First-principles data

crystal; system; method; remark; electron-impact ionization rate constant (Maxwellian EEDF, T_e = 2 eV) [m³/s]; electron-impact ionization rate constant (Maxwellian EEDF, T_e = 3 eV) [m³/s]; electron-impact ionization rate constant (Maxwellian EEDF, T_e = 5 eV) [m³/s]; electron-impact ionization rate constant (Maxwellian EEDF, T_e = 10 eV) [m³/s]
gaseous FeI(CO)3; name: tricarbonyliodoiron; binary-encounter-Bethe (BEB) theory on Hartree-Fock orbitals with an ωB97M-V threshold; "not checked against measurements; Hartree-Fock's electronic state may differ from DFT's; a ground state's spin is unsure"; 7.1e-16; 4.5e-15; 2.4e-14; 1.1e-13
gaseous BMe(NH3); name: ammine(methyl)boron; binary-encounter-Bethe (BEB) theory on Hartree-Fock orbitals with an ωB97M-V threshold; not checked against measurements; 1.8e-15; 7.2e-15; 2.6e-14; 8.8e-14
gaseous GeF4(NCMe); name: (acetonitrile)tetrafluorogermanium; binary-encounter-Bethe (BEB) theory on Hartree-Fock orbitals with an ωB97M-V threshold; not checked against measurements; 3.3e-17; 5.2e-16; 6e-15; 4.8e-14
gaseous SnCl(OH); name: chloro(hydroxo)tin; binary-encounter-Bethe (BEB) theory on Hartree-Fock orbitals with an ωB97M-V threshold; not checked against measurements; 2.1e-16; 1.8e-15; 1.2e-14; 6.3e-14
gaseous Rh(NMe2)2; name: bis(dimethylamido)rhodium; binary-encounter-Bethe (BEB) theory on Hartree-Fock orbitals with an ωB97M-V threshold; "not checked against measurements; its ionization threshold is unsure; Hartree-Fock's electronic state may differ from DFT's"; 8.2e-16; 5.1e-15; 2.9e-14; 1.4e-13
gaseous LuBr2; name: lutetium dibromide; binary-encounter-Bethe (BEB) theory on Hartree-Fock orbitals with an ωB97M-V threshold; "not checked against measurements; Hartree-Fock's electronic state may differ from DFT's"; 8.1e-16; 4.8e-15; 2.5e-14; 1.1e-13
gaseous Hf(NMe2)2(OMe); name: bis(dimethylamido)(methoxo)hafnium; binary-encounter-Bethe (BEB) theory on Hartree-Fock orbitals with an ωB97M-V threshold; "not checked against measurements; Hartree-Fock's electronic state may differ from DFT's"; 2e-15; 9e-15; 4.1e-14; 1.8e-13
gaseous NbOF3; name: trifluorooxoniobium; binary-encounter-Bethe (BEB) theory on Hartree-Fock orbitals with an ωB97M-V threshold; "not checked against measurements; Hartree-Fock's electronic state may differ from DFT's"; 2.6e-17; 3.7e-16; 3.9e-15; 3e-14